Ti<sub>2</sub>GeO<sub>6</sub> [C222] was studied in hybrid DFT (HSE06), where its theoretical smallest direct gap equals 5.322 eV.